We ran r²SCAN on titanium diboride (TiB2) in P6/mmm, no. 191 (structure type AlB2, shear plane (10-10), shear direction [-12-10], other σij = 0) and found that its min. phonon freq. (28% shear strain, small-supercell q-points, excl. Γ acoustic modes, imaginary if < 0) is 4.42 THz.
When boron arsenide (BAs) in F-43m, no. 216 (stretched along [100] with all other stress components relaxed to a constant 8 GPa hydrostatic pressure, stress and strain in excess of their hydrostatic values) is calculated with r²SCAN, the lowest normal-mode frequency of a small supercell at tensile strain ε = 27.5% (centre-of-mass translations omitted, negative for an unstable mode) is 3.59 THz.
When hafnium diboride (HfB2) in P6/mmm, no. 191 (structure type AlB2, tensile axis ∥ [0001], other σij = 0) is calculated with r²SCAN, the lowest normal-mode frequency of a small supercell at tensile strain ε = 25% (centre-of-mass translations omitted, negative for an unstable mode) is 1.75 THz.
We ran r²SCAN on platinum dialuminide (PtAl2) in Fm-3m, no. 225 (fluorite structure, P = −2 GPa, (001)[110] shear, remaining stress components relaxed, shear stress and strain measured from the hydrostatically stretched reference) (remark: past the first instability in r2SCAN) and found that its min. phonon freq. (14% shear strain, small-supercell q-points, excl. Γ acoustic modes, imaginary if < 0) is -1.13 THz, its min. phonon freq. (17.5% shear strain, small-supercell q-points, excl. Γ acoustic modes, imaginary if < 0) is -1.68 THz, its min. phonon freq. (28% shear strain, small-supercell q-points, excl. Γ acoustic modes, imaginary if < 0) is -2.34 THz and its min. phonon freq. (42% shear strain, small-supercell q-points, excl. Γ acoustic modes, imaginary if < 0) is -3.22 THz.